MgAl2O4 spinel [Fd-3m], Pt on Al's site
functional: DD-RSH-CAM
remark: this charge state isn't settled
shortest Pt–O bond length, q = +3: 1.89 Å
distance of the Pt atom from the lattice site, charge +3: 0.05 Å
shortest Pt–O bond length, q = +2: 1.92 Å
distance of the Pt atom from the lattice site, charge +2: 0.00 Å
shortest Pt–O bond length, q = +1: 1.98 Å
distance of the Pt atom from the lattice site, charge +1: 0.01 Å

rhombohedral BaO3Ti, platinum-for-barium substitution
functional: HSE
remark: this charge state isn't settled
shortest Pt–O bond length, q = +6: 1.94 Å
distance of the Pt atom from the lattice site, charge +6: 1.02 Å
shortest Pt–O bond length, q = +5: 1.94 Å
distance of the Pt atom from the lattice site, charge +5: 1.05 Å
shortest Pt–O bond length, q = +2: 1.88 Å
distance of the Pt atom from the lattice site, charge +2: 0.99 Å

tetragonal O3PbTi [P4mm], platinum-for-titanium substitution
functional: HSE
shortest Pt–O bond length, q = +1: 1.87 Å
distance of the Pt atom from the lattice site, charge +1: 0.43 Å
shortest Pt–O bond length, q = 0: 1.96 Å
distance of the Pt atom from the lattice site, charge 0: 0.37 Å
shortest Pt–O bond length, q = -2: 2.00 Å
distance of the Pt atom from the lattice site, charge -2: 0.27 Å

ceria (CeO2), platinum-for-cerium substitution
functional: r²SCAN
shortest Pt–O bond length, q = +6: 1.93 Å
distance of the Pt atom from the lattice site, charge +6: 0.50 Å
shortest Pt–O bond length, q = +3: 1.90 Å
distance of the Pt atom from the lattice site, charge +3: 0.27 Å
shortest Pt–O bond length, q = +2: 1.94 Å
distance of the Pt atom from the lattice site, charge +2: 0.25 Å

ferroelectric LiO3Ta [R3c], platinum-for-tantalum substitution
functional: HSE
shortest Pt–O bond length, q = 0: 1.92 Å
distance of the Pt atom from the lattice site, charge 0: 0.09 Å
shortest Pt–O bond length, q = -1: 1.99 Å
distance of the Pt atom from the lattice site, charge -1: 0.11 Å
shortest Pt–O bond length, q = -2: 2.01 Å
distance of the Pt atom from the lattice site, charge -2: 0.10 Å

C-type Dy2O3, platinum-for-dysprosium substitution, 24d site, 6-fold O coordination, mean distance 2.28 Å
functional: HSE
shortest Pt–O bond length, q = +3: 1.88 Å
distance of the Pt atom from the lattice site, charge +3: 0.01 Å
shortest Pt–O bond length, q = +2: 1.97 Å
distance of the Pt atom from the lattice site, charge +2: 0.03 Å
shortest Pt–O bond length, q = +1: 2.06 Å
distance of the Pt atom from the lattice site, charge +1: 0.08 Å